Calculations on CuCoMn2As2 (I-42d) with r²SCAN yield a density of 7.00 g/cm³, an energy above competing phases of 99 meV/atom, a cohesive energy of 3.69 eV/atom and a states at Fermi level of 0.23 per eV per atom.

With r²SCAN, we obtain for Y2SnI2 (P-3m1) (no spin) a volume of 36.8 Å³/atom.